Cs2PtIBr3 [#38], Se-for-I substitution (Se_I), 1/4 substitution
functional: PBEsol
total magnetization of the cell: 1 Bohr magnetons
maximum spin magnetic moment on a single atom: 0.288 Bohr magnetons